DFT results

## indium zinc oxide (amorphous, 1 In per 1 Zn), O atom (bonded to 1 In and 3 Zn; 3.26 Å from the defect) at an O vacancy (charge +2; the missing O was bonded to 4 In; nearest metals In at 2.2 Å, In at 2.3 Å, In at 2.4 Å, In at 2.8 Å and Zn at 3.2 Å)
r2SCAN results
remark: such values missed their lab check; a learned potential made the glass; the sign means little, as η is near 1
nuclear quadrupole coupling constant C_Q of ¹⁷O: -2.10 MHz
asymmetry parameter η of the electric field gradient tensor: 0.95

## a-InGaZnO (In:Ga:Zn = 2:1:3), Zn atom (bonded to 4 O; 3.00 Å from the defect) at interstitial H (charge -1; as H on metal; nearest metals Zn at 1.6 Å, Zn at 1.7 Å, Zn at 2.8 Å, Zn at 2.8 Å and Ga at 3.0 Å)
LAK on r²SCAN geometries results
remark: such values missed their lab check; a learned potential made the glass; usually not the lowest form at this charge
nuclear quadrupole coupling constant C_Q of ⁶⁷Zn: -18.7 MHz